transition-state theory on r²SCAN+rVV10 gives HfCl4 adsorbed on a full inhibitor layer of hexanethiol (bound by HexSH → C6H13S* + ½ H2; 6.1 per nm²) on bare copper(111) (1.48 nm² cell, gas at 10 Pa) (remark: not checked against measurements; with estimated vibrations) a log₁₀ of the equilibrium fractional surface coverage of the undissociated molecule at 250 °C, reactions excluded of -10.6.

transition-state theory on r²SCAN+rVV10 predicts that WF6 adsorbed on a full inhibitor layer of acetic acid (bound by AcOH + OH* → C2H3O2* + H2O; 3.4 per nm²), less one molecule per cell, on amorphous SiO2 with 4.1×10¹⁴ OH/cm² (1.45 nm² cell, gas at 10 Pa) (remark: not checked against measurements; one patch of a glass that a learned potential made; the slab has a lower form; with estimated vibrations) has a log₁₀ of the equilibrium fractional surface coverage of the undissociated molecule at 400 °C, reactions excluded of -9.5.

transition-state theory on r²SCAN+rVV10 predicts that bis(cyclopentadienyl)ruthenium adsorbed on bare molybdenum(110) (1.12 nm² cell, gas at 10 Pa) (remark: crowded by its periodic images; the adsorbed molecule has a nearly broken bond) has a log₁₀ of the equilibrium fractional surface coverage of the undissociated molecule at 250 °C, reactions excluded of 0.0.

transition-state theory on optB88-vdW//r²SCAN+rVV10 gives bis(ethylcyclopentadienyl)ruthenium adsorbed on a full inhibitor layer of trimethoxy(propyl)silane (bound by Si(nPr)(OMe)3 + H* → SiC5H13O2* + CH4O; 2.5 per nm²), less one molecule per cell, on amorphous HfO2 with 6.7×10¹⁴ OH/cm² (1.19 nm² cell, gas at 10 Pa) (remark: not checked against measurements; one patch of a glass that a learned potential made; with estimated vibrations) a log₁₀ of the equilibrium fractional surface coverage of the undissociated molecule at 250 °C, reactions excluded of -3.0.

transition-state theory on rev-vdW-DF2//r²SCAN+rVV10 gives tricarbonyl(trimethylenemethane)ruthenium adsorbed on a full inhibitor layer of (dimethylamino)trimethylsilane (bound by SiMe3(NMe2) → SiC5H14N* + ½ H2; 2.0 per nm²), less one molecule per cell, on bare cobalt(0001) (1.47 nm² cell, gas at 10 Pa) (remark: not checked against measurements; with estimated vibrations) a log₁₀ of the equilibrium fractional surface coverage of the undissociated molecule at 250 °C, reactions excluded of 0.0.

transition-state theory on optB88-vdW//r²SCAN+rVV10 gives bis(ethylcyclopentadienyl)ruthenium adsorbed on a full inhibitor layer of benzenethiol (bound by PhSH → C6H5* + S* + ½ H2; 1.9 per nm²) on bare ruthenium(0001) (1.57 nm² cell, gas at 10 Pa) (remark: not checked against measurements; with estimated vibrations) a log₁₀ of the equilibrium fractional surface coverage of the undissociated molecule at 250 °C, reactions excluded of -5.4.

transition-state theory on HSE06-D3(BJ)//r²SCAN+rVV10 predicts that bis(cyclopentadienyl)dihydridomolybdenum adsorbed on a full inhibitor layer of aniline (bound by aniline + OH* → C6H6N* + H2O; 4.5 per nm²), less one molecule per cell, on amorphous Al2O3 with 7.2×10¹⁴ OH/cm² (1.11 nm² cell, gas at 10 Pa) (remark: not checked against measurements; one patch of a glass that a learned potential made; the slab has a lower form; with estimated vibrations) has a log₁₀ of the equilibrium fractional surface coverage of the undissociated molecule at 250 °C, reactions excluded of -6.6.

transition-state theory on rev-vdW-DF2//r²SCAN+rVV10 gives bis(ethylcyclopentadienyl)ruthenium adsorbed on a full inhibitor layer of bis(dimethylamino)dimethylsilane (bound by SiMe2(NMe2)2 → SiC4H12N* + C2H6N*; 1.1 per nm²) on clean TiN(100) surface (1.78 nm² cell, gas at 10 Pa) (remark: not checked against measurements; with estimated vibrations) a log₁₀ of the equilibrium fractional surface coverage of the undissociated molecule at 250 °C, reactions excluded of -8.9.

transition-state theory on rev-vdW-DF2//r²SCAN+rVV10 gives acetic acid adsorbed on amorphous TiO2 with 4.1 OH per nm² (1.46 nm² cell, gas at 10 Pa) (remark: not checked against measurements; one patch of a glass that a learned potential made) a log₁₀ of the equilibrium fractional surface coverage of the undissociated molecule at 250 °C, reactions excluded of -3.2.

transition-state theory on rev-vdW-DF2//r²SCAN+rVV10 gives HfCl4 adsorbed on a full inhibitor layer of butylphosphonic acid (bound by BuPO3H2 + OH* → PC4H10O3* + H2O; 4.5 per nm²) on monoclinic ZrO2(-111), hydroxylated (4.5 bridging OH per nm²) (1.33 nm² cell, gas at 10 Pa) (remark: not checked against measurements; the reference layer relaxed to a lower form; with estimated vibrations) a log₁₀ of the equilibrium fractional surface coverage of the undissociated molecule at 250 °C, reactions excluded of -4.0.

transition-state theory on r²SCAN+rVV10 gives MoO2Cl2 adsorbed on a full inhibitor layer of phenol (bound by phenol → C6H5O* + H*; 1.7 per nm²), less one molecule per cell, on NH2/NH-terminated amorphous Si3N4 (4.3 NH2/nm², 4.3 NH/nm²) (1.16 nm² cell, gas at 10 Pa) (remark: not checked against measurements; one patch of a glass that a learned potential made; the slab has a lower form; with estimated vibrations) a log₁₀ of the equilibrium fractional surface coverage of the undissociated molecule at 400 °C, reactions excluded of -4.1.

transition-state theory on rev-vdW-DF2//r²SCAN+rVV10 gives (cyclopentadienyl)tris(dimethylamido)hafnium adsorbed on a full inhibitor layer of bis(dimethylamino)dimethylsilane (bound by SiMe2(NMe2)2 → SiC4H12N* + C2H6N*; 1.3 per nm²), less one molecule per cell, on bare W(110) (1.48 nm² cell, gas at 10 Pa) (remark: not checked against measurements; with estimated vibrations) a log₁₀ of the equilibrium fractional surface coverage of the undissociated molecule at 250 °C, reactions excluded of -1.8.